Task: estimate the r²SCAN result for the (10-12) surface of HfNb2C3 (P-3m1).
Answer: WF 3.5 eV

Q: What does r2SCAN+U give for V3O6(AsO4) (P-1)?
A: The total magnetic moment per atom is 0.0 μB per atom.

Task: estimate the AMSET without the carriers' screening of phonons (r2SCAN's bands fitted to HSE06's, with spin-orbit coupling) result for rhombohedral Lu₆UO₁₂.
Answer: Seebeck coefficient calculated with AMSET at 900 K and an electron concentration of 10¹⁹ cm⁻³ -570 uV/K, intrinsic electron–polar-phonon scattering rate at 900 K 0 per ps and ratio of POP to total scattering rate for electrons in the pristine crystal at T = 900 K 0.00 %

Q: What does Ziman's formula (on r2SCAN's electron-phonon coupling, with PBEsol's spin-orbit correction) give for Pt3Ag5 (R-3m)?
A: The relative increase in electron-phonon resistivity with temperature at 300 K in r²SCAN (spin-orbit correction included, if any) is 0.347 % per K.